| Crystal | Symmetry | System | Theory | Remark | Highest zone-center phonon [cm-1] |
|---|---|---|---|---|---|
| LaHf | Pm-3m | - | HSE06 | without LO-TO splitting | 125 |
| Cu2RhTa | Pmmn | - | SevenNet-l3i5 (machine-learned potential) | without LO-TO splitting | 234 |
| AlTi5ZrSb2 | Amm2 | - | PET-OMAD-S (machine-learned potential) | without LO-TO splitting | 453 |
| InPd2Te | P-6m2 | - | MACE-MPA-0 (machine-learned potential) | without LO-TO splitting | 161 |
| MnNb8 | I4/mmm | - | MACE-MPA-0 (machine-learned potential) | without LO-TO splitting | 233 |
| VMoPtNi | Pmmm | - | MACE-MPA-0 (machine-learned potential) | without LO-TO splitting | 215 |
| Dy2RePt3Si4 | P-4m2 | - | MACE-MPA-0 (machine-learned potential) | without LO-TO splitting | 390 |
| AgMg2O6Br | R3 | - | SevenNet-l3i5 (machine-learned potential) | without LO-TO splitting | 545 |
| C13H9NSe | P212121 | P = 2 GPa | MACE-MPA-0+D3(BJ) (machine-learned potential) | without LO-TO splitting | 3191 |
| Al4Co3Rh | P4/mmm | - | MACE-MPA-0 (machine-learned potential) | without LO-TO splitting | 373 |
| Ni8AuPdV2 | P-4m2 | - | MACE-MPA-0 (machine-learned potential) | without LO-TO splitting | 390 |
| Ir3Pd3PtFe | Pmm2 | - | SevenNet-0 (machine-learned potential) | without LO-TO splitting | 192 |